We ran r2SCAN+rVV10 on Fe substituting for Pd (site 1 of 3) in Pd3CuSe6 (R3) (1 in 12) and found that its DOS within ~0.4 eV of EF is 0.452 states/eV per atom.
When the (11-20) surface of YScAu2Ga2 (P-3m1) (6.6 Å film) is calculated with HISS, the DOS within ~0.2 eV of EF is 0.555 states/eV per atom.
When neutral tin on the germanium site (site 7 of 9) in monoclinic Sn₅Ge₉Si₂ (Cm, no. 8) (48-site supercell) is calculated with DFT (PBEsol) (remark: doubtful: it relaxed to a cell whose proportions differ from the given one's by over 8%), the DOS within ~0.4 eV of EF is 0.121 states/eV per atom.
We ran r2SCAN+rVV10 on a neutral aluminum vacancy (site 1 of 2) in rhombohedral ScGa₃Al₂N₆ (R3, no. 146) (48-site supercell) and found that its net spin magnetic moment per cell is 3 μB and its largest atomic spin magnetic moment is 0.538 μB.
We ran r2SCAN+D4 on a (110) slab of orthorhombic In₂SeS (Pmn2₁, no. 31) (7.6 Å slab) and found that its electron affinity (EA) is 4.59 eV.
We ran hybrid DFT (HSE06) on sulfur substituting for arsenic (site 1 of 2) in monoclinic Ga₄As₃Bi (C2, no. 5) (1 out of 18) and found that its computed highest occupied to lowest unoccupied eigenvalue gap is 0.000 eV.
We ran r2SCAN+rVV10 on a neutral germanium vacancy (next to 1 Ni, 3 Pt and 6 Ti) in orthorhombic Ti₄Pt₃NiGe₄ (Amm2, no. 38) (24-atom supercell, referenced to the pure elements) and found that its energy of formation is 4.34 eV.
We ran DFT (PBEsol) on the (100) surface of VHfTaC3 (I4mm) (9.4 Å film) and found that its surface energy γ is 3.32 J/m^2.
We ran hybrid DFT (HSE06) on a (110) slab of orthorhombic CdTe (Pbca, no. 61) (9.0 Å slab) and found that its computed Eg is 2.00 eV. Measurements on bulk CdTe (F-43m) find a band gap of 1.56 eV (0 K).
We ran DFT (PBEsol) on lead substituting for gallium in orthorhombic La₅Ru₂Ga (Fmmm, no. 69) (1 out of 4) and found that its substitution energy E_sub is -0.33 eV.
We ran hybrid DFT (HSE06) on trigonal In₂GaAl₃P₆ (P3m1, no. 156) and found that its computed maximum bandgap in the neighbourhood of the Fermi energy is 1.886 eV and its computed highest occupied to lowest unoccupied eigenvalue gap is 1.886 eV.
When Nb2CoNi3 (P63/mmc) is calculated with SevenNet-l3i5 (machine-learned potential), the Hill shear modulus is 68.06 GPa, the Young's modulus E in the Hill approximation is 186.3 GPa, the single-crystal elastic constant C11 is 341.3 GPa, the single-crystal elastic constant C12 is 192.6 GPa, the single-crystal elastic constant C13 is 176.7 GPa and the single-crystal elastic constant C33 is 349.3 GPa.
When rhombohedral V₂S₃ (R3̄c, no. 167) is calculated with DFT (LDA), the computed Eg is 0.00 eV.
When cubic Mo₆NiRh (Pm3̄, no. 200) is calculated with hybrid DFT (HSE06), the volume is 14.6 Å³ per atom.
When hexagonal La₃RhPt₂Sn₃ (P6̄2m, no. 189) is calculated with r2SCAN+SOC, the DOS within ~0.2 eV of EF is 0.328 states/eV per atom.
When a (100) slab of tetragonal LaCoNiAs₂ (I4̄m2, no. 119) (6.1 Å slab) is calculated with hybrid DFT (HSE06), the computed Eg is 0.00 eV.